First-principles data

## MgGa6Al in P4/mmm
HSE06 results
remark: doubtful: the k-mesh, or the interpolation on it, may be too coarse
average DOS within approximately ±0.2 eV of the Fermi level: 0.329 states/eV per atom

## barium copper silicide BaCu$_{2}$Si in R3m
PBEsol results
theoretical bandgap energy: 0.00 eV

## BaLaFeSnO$_{6}$ in Pc
CAM-B3LYP results
remark: not the ground state
magnetization M: 0.50 μ_B/atom

## Rb2K2ZnP2 in R-3m
PBEsol+D3 results
mean atomic volume: 34.3 Å³ per atom

## silver zinc gallium sulfide AgZn$_{2}$GaS$_{4}$ in C2
PBEsol results
mean atomic volume: 20.1 Å³ per atom

## YC in Fm-3m
r2SCAN results
volumetric mass density: 5.093 g/cm^3
average distance from each atom to its closest neighbor: 2.543 Å
lattice parameter a: 5.087 Å
shortest interatomic distance involving Y: 2.543 Å
experimental value: a = 5.11 Å (NaCl type)

## titanium niobium germanide Ti$_{3}$Nb$_{3}$Ge$_{4}$ in Amm2
PBEsol results
average DOS within approximately ±0.2 eV of the Fermi level: 0.407 states/eV per atom

## HfV$_{2}$In intermetallic in P4/mmm, with the lattice vectors of HfZr$_{2}$In
PBEsol results
remark: doubtful
⟨v$_{F}$⟩: 1.768 10⁵ m/s